1. Au5SiSb (P4/mmm): MACE-MPA-0 (machine-learned potential) formation enthalpy 0.02 eV atom⁻¹
2. Ca3Pt2Au (P4/mmm): GGA-PBEsol formation enthalpy -0.80 eV atom⁻¹
3. ordered Mg0.25Cd0.25Zn0.5Se (Amm2): WC (remark: doubtful: it includes the strain energy of another functional's geometry) formation enthalpy -0.79 eV atom⁻¹
4. AuInAg2 (P4/mmm): DFT-LDA (remark: doubtful: it includes the strain energy of another functional's geometry) formation enthalpy -0.01 eV atom⁻¹
5. MgB2GeN4 (I-42m): DFT-LDA (remark: doubtful: it includes the strain energy of another functional's geometry) formation enthalpy -0.80 eV atom⁻¹
6. Mg2NCl (R-3m): LAK (remark: doubtful: it includes the strain energy of another functional's geometry) formation enthalpy -1.37 eV atom⁻¹
7. La4Al3PtGe4 (C2): optB86b-vdW (remark: doubtful: it includes the strain energy of another functional's geometry) formation enthalpy -0.83 eV atom⁻¹
8. BaLuCuSe3 (Cmcm): r²SCAN+D3(BJ) formation enthalpy -1.81 eV atom⁻¹
9. LaNiSn2Ge (I4mm): GGA-PBEsol formation enthalpy -0.61 eV atom⁻¹
10. TiNbNi (Fmmm): AM05 (remark: doubtful: it includes the strain energy of another functional's geometry) formation enthalpy -0.25 eV atom⁻¹
11. K2V2Br5Cl (Amm2): r²SCAN+rVV10 (remark: not the ground state) formation enthalpy -1.76 eV atom⁻¹
12. TiRhNi2 (I4/mmm): r²SCAN formation enthalpy -0.48 eV atom⁻¹
13. Pb5HgTe6 (C2/m): PET-MAD-S 1.6 (machine-learned potential) formation enthalpy -0.44 eV atom⁻¹
14. SrYAu2Cu2 (P-3m1): GGA-PBEsol formation enthalpy -0.49 eV atom⁻¹
15. NaLiZnPbSe4 (Pc): DFT-LDA (remark: doubtful: it includes the strain energy of another functional's geometry) formation enthalpy -0.61 eV atom⁻¹
16. AlVW (P3m1): RPA@r²SCAN formation enthalpy -0.13 eV atom⁻¹
17. LuZrGe (P4/nmm): GGA-PBEsol formation enthalpy -0.74 eV atom⁻¹
18. GaBP2 (R3m): DFT-LDA formation enthalpy -0.14 eV atom⁻¹
19. ordered Cs0.25Rb0.25Li0.5Br0.5Cl0.5 (Amm2): WC (remark: doubtful: it includes the strain energy of another functional's geometry) formation enthalpy -1.84 eV atom⁻¹
20. LaAu4Pd (F-43m): TM formation enthalpy -0.46 eV atom⁻¹
21. Hf2Ni2AlSb (I-42d): GGA-PBEsol formation enthalpy -0.67 eV atom⁻¹
22. La2InTe (P4/mmm): HSE formation enthalpy -1.14 eV atom⁻¹
23. CaZr2Pt3 (P4/mmm): HSE (remark: doubtful: it includes the strain energy of another functional's geometry) formation enthalpy -1.08 eV atom⁻¹
24. Rb2SnH6 (P-3m1): HSE formation enthalpy -0.01 eV atom⁻¹
25. In6NP4As (P3m1): PET-OMAD-S (machine-learned potential) formation enthalpy -0.08 eV atom⁻¹
26. AuPd2Sn (P4/mmm): DFT-LDA formation enthalpy -0.38 eV atom⁻¹
27. Ba6ZrSe8 (Fm-3m): PET-OMAD-S (machine-learned potential) formation enthalpy -1.88 eV atom⁻¹
28. LaScNi2 (Amm2): GGA-PBEsol formation enthalpy -0.34 eV atom⁻¹
29. Al4N3P (P-43m): GGA-PBEsol formation enthalpy -1.00 eV atom⁻¹
30. Ge5STe4 (R3m): GGA-PBEsol (remark: doubtful: it relaxed to a cell whose proportions differ from the given one's by over 8%) formation enthalpy 0.02 eV atom⁻¹
31. Ru2PtGa4 (I4/mmm): PET-OMat-S (machine-learned potential) formation enthalpy -0.35 eV atom⁻¹
32. Li5AgCu4 (Cmmm): PET-OMat-S (machine-learned potential) formation enthalpy -0.07 eV atom⁻¹